First-principles data

When Rb2NaNpO4 (space group P2/m) is calculated with DFT (r2SCAN), the saturation magnetisation μ_0M_s is 0.17 T.

When TlAg2CeBr6 (space group R3) is calculated with r2SCAN+U, the saturation magnetisation μ_0M_s is 0.036 T.

We ran DFT (r2SCAN) on Na3PtPu3S8 (space group R-3m) and found that its saturation magnetisation μ_0M_s is 0.48 T.

When AgNiF2 (space group R-3m) is calculated with r2SCAN+U+rVV10, the saturation magnetisation μ_0M_s is 0.39 T and the spin polarisation at the Fermi level is -7 %.

We ran r2SCAN+U on MnV2O6 (space group C2/m) and found that its saturation magnetisation μ_0M_s is 0.50 T.

We ran DFT (r2SCAN) on CoFeS4 (space group P21/c) and found that its saturation magnetisation μ_0M_s is 0.14 T and its spin polarisation at the Fermi level is 100 %.

We ran r2SCAN+U+rVV10 on MnIF2 (space group C2/m) and found that its saturation magnetisation μ_0M_s is 0.76 T and its spin polarisation at the Fermi level is 0.0 %.

When KSr2F6 (space group Immm) is calculated with DFT (r2SCAN), the saturation magnetisation μ_0M_s is 0.075 T.